Calculated properties

Within r²SCAN with spin-orbit coupling, ΔSCF, cubic calcium lutetium oxide CaLu₂O₄ (space group Fd-3m, cubic) (ion: Sb3+) is found to have a ΔE_Stokes(Sb³⁺) of 2.22 eV.